- a Si dangling bond (backed by three O) with added Cl near the interface of SiO2 on Si0.75Ge0.25(110) strained to Si, 4.3 Å into the amorphous SiO2 from interface 2: DFT-r2SCAN (remark: one site in one model; shallow levels aren't counted; a lower structure may be missing) stable charge from the valence band maximum to the conduction band minimum of Si0.75Ge0.25 0.00 e
- a Si vacancy with added H near the interface of HfO2/SiO2 on Si0.75Ge0.25(001) strained to Si, 3.1 Å into the Si0.75Ge0.25 from interface 1, the upper (001) face of Si0.75Ge0.25 against SiO2: TASK (remark: one site in one model; shallow levels aren't counted; a charge that is stable in HSE06 wasn't tried in r2SCAN) stable charge from the valence band maximum to the conduction band minimum of Si0.75Ge0.25 -4 e